Relaxed structures from a DFT study of Ca on Al's site next to Zr on Al's site in Al2O3 (R-3c)

They can include metastable forms and reference structures, such as a clean host or a free molecule. Learned potentials proposed many of the starting structures, and made any amorphous part.

A periodic cell (Al74CaO114Zr), relaxed in DD-r2SCAN (32.2% exact exchange):
190
Lattice="4.7188 10.8976 -4.2966 7.0782 -9.5354 -4.2966 -11.797 -1.3622 -4.2966" pbc="T T T"
O -0.73 -1.479 -11.828
O 1.638 0.114 -11.808
O -0.895 1.36 -11.806
Al 0.001 -0.02 -10.98
Al -0.005 -2.743 -10.516
Al -2.352 1.367 -10.5
Al 2.359 1.362 -10.494
O -1.634 -5.335 -9.659
O -3.801 -4.09 -9.674
O 0.909 -4.104 -9.673
O -1.638 -2.843 -9.674
O 3.075 -2.846 -9.671
O -3.986 -1.258 -9.678
O 0.703 -1.28 -9.722
O 5.45 -1.251 -9.672
O -1.449 -0.008 -9.672
O 5.474 1.249 -9.722
O -3.975 1.252 -9.653
O -1.643 2.845 -9.671
O -3.808 4.085 -9.662
O 0.899 4.117 -9.722
O -1.65 5.351 -9.673
O 3.261 0.015 -9.618
O 0.741 1.254 -9.618
O 3.074 2.817 -9.618
Al -0.002 -5.451 -8.822
Al -4.723 -5.44 -8.829
Al -2.372 -1.379 -8.839
Al 2.323 -1.411 -8.839
Al 7.098 -1.365 -8.839
Al -4.711 2.719 -8.826
Al 4.778 2.718 -8.839
Al -0.025 2.779 -8.839
Al -2.361 6.813 -8.822
Al -2.36 -4.092 -8.359
Al 2.361 -4.129 -8.352
Al -4.707 0.004 -8.355
Al -0.056 -0.038 -8.369
Al 4.779 -0.03 -8.369
Al 9.441 0.002 -8.359
Al -2.398 4.106 -8.352
Al 2.354 4.154 -8.369
Al -4.718 -8.164 -8.335
Al -4.729 8.17 -8.335
O 1.48 -0.414 -7.559
O 4.337 1.489 -7.559
O 1.26 3.011 -7.559
O -0.919 -9.536 -7.512
O -3.08 -8.288 -7.512
O -5.449 -6.694 -7.52
O -0.734 -6.717 -7.509
O 1.438 -5.479 -7.52
O -3.275 -5.44 -7.531
O -5.448 -4.201 -7.52
O -0.728 -4.214 -7.518
O 3.997 -4.204 -7.516
O 1.641 -2.735 -7.496
O -3.094 -2.629 -7.528
O 6.359 -2.615 -7.523
O -5.594 -1.39 -7.525
O -0.957 -1.397 -7.529
O 3.807 -1.375 -7.53
O 8.542 -1.365 -7.528
O -3.085 -0.114 -7.523
O 6.406 -0.13 -7.529
O -5.427 1.48 -7.509
O -0.735 1.476 -7.53
O 8.731 1.476 -7.518
O -3.28 2.726 -7.516
O 6.266 2.789 -7.496
O -5.436 3.977 -7.511
O -0.83 4.032 -7.496
O 4.005 3.984 -7.53
O 8.743 3.985 -7.52
O -7.796 5.556 -7.521
O -3.105 5.58 -7.52
O 1.627 5.613 -7.529
O -5.636 6.802 -7.52
O -0.927 6.823 -7.518
O -3.091 8.08 -7.509
Ca 2.359 1.362 -7.058
Al -7.072 -6.807 -6.676
Al -2.378 -6.803 -6.683
Al 2.359 -6.819 -6.676
Al -4.711 -2.74 -6.683
Al -0.005 -2.742 -6.69
Al 4.723 -2.728 -6.687
Al 9.445 -2.71 -6.683
Al -2.365 1.36 -6.687
Al 7.095 1.367 -6.69
Al -4.727 5.452 -6.676
Al -0.013 5.461 -6.69
Al 4.719 5.454 -6.687
Al -2.344 9.546 -6.683
Al -7.034 1.403 -6.642
Al 2.377 -9.53 -6.22
Al 0 -5.459 -6.204
Al -4.733 -5.436 -6.22
Al 4.705 -5.439 -6.204
Al -7.045 -1.37 -6.184
Al -2.378 -1.378 -6.225
Al 2.345 -1.419 -6.222
Al 7.1 -1.37 -6.225
Al -4.704 2.731 -6.204
Al 4.775 2.74 -6.222
Al -9.449 2.757 -6.184
Al -0.043 2.765 -6.222
Al -2.368 6.815 -6.204
Al 2.354 6.834 -6.225
Al 7.076 6.794 -6.204
O 3.099 -8.059 -5.377
O 0.926 -6.811 -5.375
O 5.627 -6.806 -5.36
O -1.643 -5.553 -5.375
O 3.082 -5.556 -5.365
O -8.718 -3.983 -5.36
O -4.003 -3.971 -5.377
O 0.712 -3.995 -5.356
O 5.44 -3.983 -5.368
O -6.163 -2.73 -5.363
O -1.456 -2.731 -5.382
O 3.279 -2.747 -5.363
O -8.716 -1.466 -5.381
O -4.001 -1.476 -5.377
O 0.705 -1.502 -5.353
O 5.475 -1.506 -5.378
O 3.171 -0.02 -5.353
O -1.683 0.097 -5.378
O 0.756 1.349 -5.353
O -8.53 1.358 -5.381
O -3.811 1.366 -5.368
O 5.666 1.361 -5.353
O -6.349 2.615 -5.36
O -1.66 2.62 -5.363
O 3.149 2.756 -5.353
O -3.994 4.195 -5.365
O 0.706 4.226 -5.353
O 5.457 4.213 -5.363
O -1.457 5.467 -5.356
O 3.285 5.495 -5.378
O 0.722 6.712 -5.382
O 5.447 6.703 -5.368
O 3.081 8.289 -5.377
O 0.921 9.538 -5.377
O 7.792 -5.551 -5.343
O -6.345 0.113 -5.343
Al 4.721 -8.174 -4.525
Al -2.368 -4.068 -4.542
Al 2.35 -4.091 -4.529
Al -0.098 -0.052 -4.547
Al 4.811 -0.059 -4.547
Al -9.438 0 -4.521
Al -4.709 -0.002 -4.532
Al -2.359 4.096 -4.529
Al 2.363 4.196 -4.547
Al 4.712 8.165 -4.532
Al 2.395 -6.789 -4.055
Al -4.723 -2.722 -4.062
Al -0.003 -2.738 -4.059
Al 4.711 -2.743 -4.057
Al -2.373 1.377 -4.057
Zr 2.359 1.362 -4.051
Al -0.011 5.457 -4.059
Al 4.738 5.452 -4.057
Al -7.071 1.355 -4.039
O 1.641 -5.335 -3.219
O -0.916 -4.083 -3.227
O 3.802 -4.093 -3.214
O 1.635 -2.852 -3.212
O -3.09 -2.818 -3.231
O -5.434 -1.255 -3.234
O -0.767 -1.272 -3.229
O 4.012 -1.261 -3.198
O 1.364 -0.137 -3.173
O -3.274 0.006 -3.224
O -0.739 1.242 -3.198
O 4.155 1.25 -3.173
O -5.433 1.254 -3.223
O -3.086 2.839 -3.214
O 1.558 2.973 -3.173
O -0.929 4.096 -3.212
O 3.804 4.105 -3.198
O 1.64 5.386 -3.229
Al -2.377 -1.363 -2.387
Al 2.372 -1.422 -2.346
Al -0.059 2.742 -2.346
Al -0.024 -0.026 -1.887
O -1.642 -0.109 -1.066
O 0.728 1.469 -1.085
O 0.91 -1.374 -1.046

A periodic cell (Al74CaO114Zr, charge -1, net moment 1 μB), relaxed in DD-r2SCAN (32.2% exact exchange):
190
Lattice="4.7188 10.8976 -4.2966 7.0782 -9.5354 -4.2966 -11.797 -1.3622 -4.2966" pbc="T T T"
O -0.732 -1.476 -11.823
O 1.637 0.114 -11.816
O -0.899 1.362 -11.81
Al 0.004 -0.015 -10.98
Al -0.001 -2.739 -10.515
Al -2.351 1.366 -10.502
Al 2.359 1.362 -10.501
O -1.636 -5.332 -9.657
O -3.799 -4.084 -9.668
O 0.908 -4.103 -9.672
O -1.634 -2.84 -9.672
O 3.074 -2.845 -9.674
O -3.978 -1.257 -9.681
O 0.707 -1.278 -9.72
O 5.449 -1.249 -9.674
O -1.448 -0.009 -9.674
O -3.97 1.254 -9.654
O 5.471 1.252 -9.72
O -1.642 2.846 -9.674
O -3.804 4.087 -9.662
O 0.898 4.112 -9.72
O -1.648 5.351 -9.672
O 3.268 0.009 -9.641
O 0.732 1.251 -9.641
O 3.076 2.826 -9.641
Al -0.002 -5.455 -8.825
Al -4.722 -5.438 -8.826
Al -2.366 -1.375 -8.836
Al 2.331 -1.4 -8.839
Al 7.091 -1.362 -8.836
Al -4.706 2.72 -8.824
Al 4.765 2.719 -8.839
Al -0.02 2.767 -8.839
Al -2.364 6.815 -8.825
Al -2.357 -4.093 -8.358
Al 2.358 -4.124 -8.352
Al -4.709 0 -8.356
Al -0.041 -0.029 -8.367
Al 4.763 -0.02 -8.366
Al 9.441 0.005 -8.358
Al -2.392 4.105 -8.352
Al 2.354 4.135 -8.366
Al -4.716 -8.163 -8.344
Al -4.73 8.171 -8.344
O 1.506 -0.388 -7.569
O 4.301 1.498 -7.569
O 1.27 2.976 -7.569
O -0.919 -9.537 -7.519
O -3.079 -8.287 -7.519
O -5.449 -6.697 -7.516
O -0.731 -6.714 -7.514
O 1.439 -5.476 -7.52
O -3.273 -5.44 -7.526
O -5.444 -4.207 -7.517
O -0.725 -4.212 -7.519
O 3.993 -4.203 -7.516
O 1.64 -2.727 -7.499
O -3.084 -2.631 -7.524
O 6.361 -2.614 -7.523
O -5.566 -1.408 -7.53
O -0.95 -1.391 -7.529
O 3.814 -1.387 -7.544
O 8.538 -1.355 -7.524
O -3.085 -0.116 -7.523
O 6.397 -0.127 -7.529
O -5.418 1.484 -7.511
O -0.749 1.476 -7.544
O 8.728 1.478 -7.519
O -3.278 2.729 -7.516
O 6.26 2.784 -7.499
O -5.433 3.981 -7.511
O -0.823 4.029 -7.499
O 4.012 3.997 -7.543
O 8.74 3.984 -7.52
O -7.792 5.562 -7.517
O -3.103 5.577 -7.52
O 1.629 5.604 -7.529
O -5.634 6.803 -7.516
O -0.927 6.82 -7.519
O -3.09 8.076 -7.514
Ca 2.359 1.362 -6.866
Al -7.072 -6.809 -6.676
Al -2.375 -6.808 -6.684
Al 2.358 -6.819 -6.676
Al -4.704 -2.746 -6.681
Al -0.003 -2.739 -6.688
Al 4.726 -2.728 -6.685
Al 9.447 -2.701 -6.681
Al -7.038 1.389 -6.656
Al -2.367 1.357 -6.685
Al 7.091 1.366 -6.688
Al -4.725 5.453 -6.676
Al -0.011 5.458 -6.688
Al 4.717 5.457 -6.685
Al -2.35 9.546 -6.684
Al 2.371 -9.529 -6.218
Al -0.002 -5.459 -6.205
Al -4.731 -5.442 -6.218
Al 4.707 -5.441 -6.205
Al -7.044 -1.367 -6.191
Al -2.375 -1.378 -6.22
Al 2.354 -1.426 -6.217
Al 7.098 -1.368 -6.22
Al -4.707 2.73 -6.205
Al -9.452 2.756 -6.191
Al -0.053 2.76 -6.217
Al 4.775 2.751 -6.217
Al -2.368 6.817 -6.205
Al 2.353 6.831 -6.22
Al 7.076 6.797 -6.205
O 3.098 -8.06 -5.375
O 0.925 -6.813 -5.377
O 5.626 -6.802 -5.36
O -1.644 -5.554 -5.377
O 3.081 -5.561 -5.365
O -8.721 -3.986 -5.36
O -4.002 -3.976 -5.375
O 0.711 -4 -5.357
O 5.443 -3.986 -5.367
O 3.282 -2.768 -5.368
O -6.16 -2.73 -5.36
O -1.46 -2.738 -5.385
O -8.716 -1.476 -5.381
O -3.998 -1.48 -5.371
O 0.697 -1.511 -5.366
O 5.484 -1.513 -5.372
O -1.694 0.093 -5.372
O -8.522 1.363 -5.381
O -3.815 1.365 -5.367
O 5.678 1.359 -5.366
O -6.345 2.614 -5.36
O -1.679 2.628 -5.368
O -3.998 4.198 -5.365
O 0.701 4.237 -5.366
O 5.474 4.226 -5.368
O -1.461 5.47 -5.357
O 3.286 5.506 -5.372
O 0.717 6.719 -5.385
O 5.448 6.707 -5.367
O 3.076 8.288 -5.371
O 0.916 9.54 -5.375
O 7.791 -5.542 -5.333
O 3.205 -0.099 -5.339
O -6.336 0.109 -5.333
O 0.67 1.359 -5.338
O 3.201 2.825 -5.338
Al 4.724 -8.172 -4.528
Al -2.367 -4.075 -4.539
Al 2.349 -4.096 -4.528
Al -0.092 -0.051 -4.534
Al 4.808 -0.055 -4.534
Al -9.438 0 -4.549
Al -4.708 -0.004 -4.529
Al -2.363 4.1 -4.528
Al 2.361 4.191 -4.534
Al 4.709 8.165 -4.529
Al 2.391 -6.793 -4.056
Al -4.726 -2.724 -4.061
Al -0.006 -2.734 -4.059
Al 4.711 -2.742 -4.056
Al -2.372 1.377 -4.056
Al -0.006 5.457 -4.059
Al 4.737 5.451 -4.056
Al -7.072 1.353 -4.047
Zr 2.359 1.362 -4.039
O 1.642 -5.338 -3.22
O -0.918 -4.082 -3.226
O 3.804 -4.097 -3.214
O 1.634 -2.862 -3.214
O -3.097 -2.825 -3.227
O -5.435 -1.258 -3.23
O -0.797 -1.288 -3.234
O 4.02 -1.279 -3.18
O 1.311 -0.192 -3.181
O -3.282 0.006 -3.22
O -0.759 1.243 -3.18
O 4.229 1.232 -3.181
O -5.435 1.255 -3.219
O -3.092 2.84 -3.214
O 1.537 3.046 -3.181
O -0.937 4.101 -3.214
O 3.815 4.121 -3.18
O 1.642 5.419 -3.234
Al -2.386 -1.365 -2.385
Al 2.362 -1.412 -2.359
Al -0.045 2.746 -2.359
Al -0.021 -0.028 -1.895
O -1.644 -0.113 -1.063
O 0.72 1.474 -1.084
O 0.903 -1.379 -1.036

A periodic cell (Al74CaO114Zr, charge +1, net moment 1 μB), relaxed in r2SCAN:
190
Lattice="4.7594 10.9914 -4.332 7.1392 -9.6175 -4.332 -11.8986 -1.3739 -4.332" pbc="T T T"
O -0.734 -1.495 -11.925
O 1.655 0.111 -11.908
O -0.901 1.373 -11.893
Al 0.002 -0.034 -11.082
Al -0.002 -2.771 -10.598
Al -2.384 1.366 -10.594
Al 2.396 1.361 -10.595
O -3.835 -4.123 -9.752
O 0.919 -4.14 -9.751
O -1.652 -2.866 -9.752
O 3.106 -2.873 -9.755
O -4.023 -1.266 -9.758
O 0.711 -1.291 -9.798
O 5.515 1.259 -9.795
O 0.895 4.141 -9.808
O -1.648 -5.381 -9.735
O 5.5 -1.264 -9.749
O -1.456 -0.005 -9.748
O 3.294 0.008 -9.705
O 0.769 1.248 -9.699
O -4.012 1.264 -9.734
O 3.073 2.835 -9.666
O -1.66 2.871 -9.748
O -3.841 4.115 -9.75
O -1.656 5.383 -9.74
Al -0.025 2.726 -9.014
Al -4.766 -5.485 -8.908
Al -0.003 -5.497 -8.897
Al -2.395 -1.392 -8.915
Al 2.35 -1.422 -8.914
Al 7.159 -1.37 -8.906
Al -4.76 2.739 -8.904
Al 4.816 2.735 -8.905
Al -2.374 6.874 -8.898
Al -2.431 4.134 -8.46
Al 2.389 4.238 -8.473
Al -4.76 -8.238 -8.407
Al 2.374 -4.16 -8.415
Al -2.38 -4.124 -8.425
Al -0.055 -0.06 -8.432
Al -4.749 0.003 -8.422
Al 4.811 -0.031 -8.43
Al 9.523 0.001 -8.425
Al -4.765 8.236 -8.404
O -0.926 -9.618 -7.569
O -3.108 -8.364 -7.572
O -5.498 -6.755 -7.581
O -0.745 -6.779 -7.565
O -3.31 -5.486 -7.595
O 1.447 -5.525 -7.579
O -0.735 -4.25 -7.579
O -5.499 -4.238 -7.579
O 4.028 -4.239 -7.578
O 1.652 -2.744 -7.562
O -3.119 -2.65 -7.589
O 6.412 -2.639 -7.585
O -5.645 -1.401 -7.588
O -0.963 -1.408 -7.588
O 3.84 -1.391 -7.595
O 8.613 -1.374 -7.587
O 1.511 -0.39 -7.623
O -3.111 -0.116 -7.589
O 6.454 -0.13 -7.589
O -5.466 1.497 -7.571
O -0.734 1.506 -7.601
O 4.341 1.497 -7.613
O 8.803 1.489 -7.579
O -3.288 2.757 -7.581
O 6.301 2.808 -7.558
O 1.168 3.116 -7.64
O -5.475 4.009 -7.575
O 4.016 4.019 -7.592
O 8.815 4.015 -7.582
O -7.86 5.604 -7.579
O -3.106 5.607 -7.58
O 1.645 5.667 -7.589
O -5.676 6.856 -7.581
O -0.925 6.884 -7.574
O -3.112 8.14 -7.572
O -0.798 4.091 -7.479
Ca 2.338 1.433 -7.13
Al -7.14 -6.862 -6.758
Al -2.407 -6.859 -6.764
Al 2.374 -6.879 -6.731
Al -4.751 -2.761 -6.743
Al -0.003 -2.766 -6.745
Al 4.759 -2.75 -6.743
Al 9.528 -2.73 -6.737
Al -7.092 1.418 -6.697
Al -2.392 1.363 -6.748
Al 7.149 1.376 -6.747
Al -4.763 5.495 -6.729
Al 4.759 5.501 -6.741
Al 0.027 5.569 -6.698
Al -2.36 9.624 -6.738
Al 2.393 -9.612 -6.266
Al -4.776 -5.477 -6.275
Al 0 -5.503 -6.256
Al -2.399 -1.388 -6.273
Al 2.367 -1.417 -6.275
Al 7.16 -1.381 -6.27
Al 4.806 2.758 -6.265
Al -2.388 6.879 -6.252
Al 2.397 6.905 -6.268
Al 7.133 6.855 -6.256
Al 4.741 -5.489 -6.244
Al -7.103 -1.38 -6.235
Al -9.53 2.78 -6.226
Al -4.745 2.756 -6.249
Al -0.08 2.776 -6.198
O 3.117 -8.128 -5.417
O 0.921 -6.871 -5.415
O 5.674 -6.867 -5.401
O -1.667 -5.59 -5.429
O 3.102 -5.604 -5.406
O 7.857 -5.601 -5.385
O -8.786 -4.022 -5.403
O -4.037 -4.006 -5.421
O 0.715 -4.026 -5.402
O 5.483 -4.017 -5.411
O -6.215 -2.755 -5.408
O 3.304 -2.764 -5.409
O -1.466 -2.746 -5.426
O -8.787 -1.481 -5.426
O -4.036 -1.487 -5.421
O 0.714 -1.507 -5.4
O 5.519 -1.518 -5.424
O 3.195 0.004 -5.417
O -6.4 0.115 -5.388
O -1.695 0.106 -5.429
O -8.603 1.37 -5.423
O -3.844 1.378 -5.415
O 0.762 1.368 -5.4
O 5.711 1.375 -5.397
O -6.405 2.639 -5.403
O -1.692 2.646 -5.395
O 3.156 2.785 -5.411
O -4.029 4.232 -5.407
O 5.497 4.246 -5.409
O 0.717 4.262 -5.386
O -1.464 5.508 -5.402
O 3.313 5.544 -5.42
O 0.742 6.775 -5.416
O 5.495 6.759 -5.41
O 3.114 8.366 -5.419
O 0.929 9.622 -5.42
Al 4.755 -8.245 -4.569
Al -2.389 -4.08 -4.583
Al 2.368 -4.122 -4.572
Al -0.099 -0.052 -4.583
Al 4.85 -0.056 -4.592
Al -9.52 -0.003 -4.569
Al -4.753 0 -4.572
Al 2.391 4.234 -4.573
Al 4.758 8.236 -4.57
Al -2.394 4.135 -4.549
Al 2.406 -6.849 -4.086
Al 0.001 -2.756 -4.089
Al 4.749 -2.761 -4.091
Al -4.763 -2.739 -4.095
Al -7.132 1.367 -4.07
Al -2.401 1.387 -4.08
Zr 2.387 1.373 -4.077
Al -0.006 5.499 -4.061
Al 4.781 5.502 -4.085
O -0.923 -4.116 -3.254
O -3.115 -2.841 -3.256
O -5.482 -1.265 -3.259
O -0.773 -1.28 -3.255
O 1.651 -5.381 -3.245
O 3.833 -4.124 -3.243
O 1.65 -2.875 -3.238
O 4.041 -1.264 -3.232
O 1.376 -0.133 -3.201
O -3.305 0.007 -3.249
O -5.482 1.265 -3.248
O -0.748 1.254 -3.228
O 4.192 1.268 -3.201
O -3.117 2.864 -3.235
O 1.572 2.996 -3.197
O -0.94 4.128 -3.235
O 3.838 4.14 -3.226
O 1.657 5.431 -3.247
Al -2.398 -1.369 -2.407
Al 2.394 -1.432 -2.368
Al -0.059 2.761 -2.365
Al -0.025 -0.028 -1.899
O 0.923 -1.386 -1.056
O -1.657 -0.108 -1.072
O 0.732 1.48 -1.092

A periodic cell (Al74CaO114Zr), relaxed in r2SCAN:
190
Lattice="4.7594 10.9914 -4.332 7.1392 -9.6175 -4.332 -11.8986 -1.3739 -4.332" pbc="T T T"
O -0.737 -1.491 -11.925
O 1.652 0.115 -11.906
O -0.904 1.372 -11.903
Al 0.001 -0.02 -11.073
Al -0.005 -2.766 -10.601
Al -2.372 1.379 -10.584
Al 2.379 1.374 -10.578
O -3.833 -4.125 -9.754
O 0.916 -4.139 -9.753
O -1.653 -2.868 -9.754
O 3.101 -2.87 -9.751
O -4.021 -1.269 -9.758
O 0.709 -1.29 -9.802
O 5.496 -1.262 -9.751
O -1.462 -0.008 -9.751
O 5.521 1.259 -9.802
O -1.657 2.87 -9.751
O 0.907 4.152 -9.802
O -1.663 5.397 -9.753
O -1.648 -5.381 -9.738
O 3.29 0.014 -9.698
O -4.01 1.262 -9.732
O 0.747 1.265 -9.698
O 3.101 2.842 -9.698
O -3.841 4.12 -9.741
Al -4.763 -5.487 -8.904
Al -0.002 -5.498 -8.897
Al -2.393 -1.391 -8.913
Al 2.344 -1.422 -8.914
Al 7.159 -1.377 -8.913
Al -4.752 2.742 -8.9
Al 4.818 2.74 -8.914
Al -0.024 2.802 -8.914
Al -2.381 6.871 -8.897
Al -4.758 -8.234 -8.402
Al 2.381 -4.164 -8.418
Al -2.38 -4.127 -8.426
Al -4.748 0.004 -8.422
Al -0.056 -0.037 -8.436
Al 4.818 -0.029 -8.436
Al 9.522 0.002 -8.426
Al -2.417 4.141 -8.418
Al 2.375 4.188 -8.436
Al -4.769 8.24 -8.402
O -0.927 -9.618 -7.574
O -3.107 -8.359 -7.574
O -5.496 -6.752 -7.582
O -0.74 -6.774 -7.571
O -3.304 -5.487 -7.593
O 1.45 -5.526 -7.582
O -0.734 -4.25 -7.58
O -5.494 -4.237 -7.582
O 4.031 -4.24 -7.577
O 1.655 -2.756 -7.558
O -3.12 -2.652 -7.59
O 6.414 -2.638 -7.585
O -5.644 -1.402 -7.588
O -0.965 -1.408 -7.591
O 3.84 -1.387 -7.592
O 8.615 -1.376 -7.59
O 1.496 -0.414 -7.622
O -3.112 -0.115 -7.585
O 6.46 -0.131 -7.591
O -5.474 1.492 -7.571
O -0.742 1.489 -7.592
O 4.369 1.502 -7.622
O 8.806 1.489 -7.58
O -3.308 2.75 -7.577
O 6.318 2.811 -7.558
O 1.273 3.032 -7.622
O -5.483 4.011 -7.573
O 4.039 4.019 -7.592
O 8.818 4.019 -7.582
O -0.835 4.066 -7.558
O -7.863 5.604 -7.582
O -3.131 5.627 -7.582
O 1.642 5.66 -7.591
O -5.684 6.86 -7.582
O -0.934 6.882 -7.58
O -3.117 8.149 -7.571
Ca 2.379 1.374 -7.111
Al -7.133 -6.866 -6.733
Al -2.398 -6.862 -6.741
Al 2.38 -6.878 -6.733
Al -4.751 -2.763 -6.741
Al -0.005 -2.765 -6.747
Al 4.763 -2.751 -6.744
Al 9.526 -2.733 -6.741
Al -7.096 1.415 -6.699
Al -2.385 1.371 -6.744
Al 7.156 1.378 -6.747
Al -4.767 5.499 -6.733
Al -0.013 5.508 -6.747
Al 4.76 5.501 -6.744
Al -2.364 9.629 -6.741
Al 2.397 -9.613 -6.269
Al -4.774 -5.483 -6.269
Al 0 -5.506 -6.252
Al 4.746 -5.486 -6.253
Al -2.398 -1.389 -6.274
Al 2.365 -1.43 -6.273
Al 7.16 -1.382 -6.274
Al -4.745 2.754 -6.253
Al -0.042 2.788 -6.273
Al 4.814 2.763 -6.273
Al -2.389 6.874 -6.252
Al 2.375 6.892 -6.274
Al 7.137 6.853 -6.253
Al -7.106 -1.382 -6.232
Al -9.53 2.781 -6.232
O 3.125 -8.128 -5.421
O 0.934 -6.87 -5.419
O 5.676 -6.865 -5.404
O -1.657 -5.601 -5.419
O 3.108 -5.605 -5.409
O 7.859 -5.599 -5.387
O -8.793 -4.017 -5.404
O -4.037 -4.005 -5.422
O 0.718 -4.029 -5.4
O 5.487 -4.017 -5.412
O -6.216 -2.753 -5.407
O -1.468 -2.754 -5.426
O 3.307 -2.77 -5.407
O -8.79 -1.48 -5.425
O -4.036 -1.488 -5.422
O 0.711 -1.513 -5.397
O 5.521 -1.518 -5.423
O 3.197 -0.02 -5.397
O -6.399 0.114 -5.387
O -1.696 0.099 -5.423
O -8.603 1.371 -5.425
O -3.843 1.378 -5.412
O 0.763 1.362 -5.397
O 5.713 1.373 -5.397
O -6.404 2.638 -5.404
O -1.673 2.642 -5.407
O 3.177 2.779 -5.397
O -4.029 4.232 -5.409
O 5.504 4.249 -5.407
O 0.713 4.262 -5.397
O -1.469 5.514 -5.4
O 3.313 5.541 -5.423
O 0.728 6.77 -5.426
O 5.494 6.76 -5.412
O 3.108 8.36 -5.422
O 0.929 9.62 -5.422
Al 4.761 -8.244 -4.565
Al -2.388 -4.103 -4.581
Al 2.37 -4.126 -4.568
Al -0.097 -0.05 -4.586
Al 4.85 -0.059 -4.586
Al -9.519 0 -4.562
Al -4.75 -0.002 -4.572
Al -2.38 4.131 -4.568
Al 2.384 4.23 -4.586
Al 4.752 8.236 -4.572
Al 2.415 -6.848 -4.086
Al -0.002 -2.761 -4.09
Al 4.752 -2.767 -4.088
Al -4.764 -2.746 -4.094
Al -7.132 1.367 -4.07
Al -2.393 1.389 -4.088
Zr 2.379 1.374 -4.087
Al -0.011 5.503 -4.09
Al 4.779 5.499 -4.088
O -0.924 -4.118 -3.253
O -3.117 -2.843 -3.258
O -5.48 -1.266 -3.261
O -0.772 -1.282 -3.256
O -3.302 0.006 -3.25
O 1.655 5.431 -3.256
O 1.655 -5.381 -3.246
O 3.835 -4.128 -3.241
O 1.649 -2.876 -3.239
O 4.047 -1.273 -3.224
O 1.377 -0.136 -3.197
O -5.48 1.265 -3.25
O -0.746 1.252 -3.224
O 4.188 1.26 -3.197
O -3.113 2.864 -3.241
O 1.573 2.997 -3.197
O -0.936 4.13 -3.239
O 3.837 4.141 -3.224
Al -2.397 -1.375 -2.409
Al 2.393 -1.433 -2.367
Al -0.058 2.764 -2.367
Al -0.024 -0.026 -1.9
O 0.918 -1.385 -1.055
O -1.657 -0.111 -1.075
O 0.733 1.482 -1.093
